DFT results

We ran rev-vdW-DF2//r²SCAN+rVV10 on the reaction Al* + F* + HCOOH(g) → Al(HCOO)* + HF(g) at a top Al atom (originally bonded to 2 O and 2 F) on amorphous Al2O3 film surface carrying 7.2 fluorine atoms per nm² (cell area 1.11 nm²) (remark: not checked against measurements; one patch of a glass that a learned potential made; the surface is metastable, as it has a lower form) and found that its reaction energy ΔE for taking up the ligand is -0.27 eV.
We ran ωB97M-V//r²SCAN+rVV10 on the reaction Hf(CH3)2* + F* + Al(CH3)3(g) → Hf(CH3)3* + AlF(CH3)2(g) at a top Hf atom (originally bonded to 5 F and 1 O) on amorphous HfO2 film surface carrying 6.7 fluorine atoms per nm² (cell area 1.19 nm²) (remark: not checked against measurements; a state may be metastable; one patch of a glass that a learned potential made; the surface is metastable, as it has a lower form) and found that its reaction energy ΔE for taking up the ligand is 0.59 eV.
We ran HSE06-D3(BJ)//r²SCAN+rVV10 on the reaction Al(acac)2* + F* + Sn(acac)2(g) → Al(acac)3* + SnF(acac)(g) at the added Al atom (originally bonded to 5 F) on α-AlF3(01-12) carrying one AlF3 adspecies (cell area 1.92 nm²) (remark: not checked against measurements; a state may be metastable; crowded by its periodic images) and found that its reaction energy ΔE for taking up the ligand is -0.27 eV.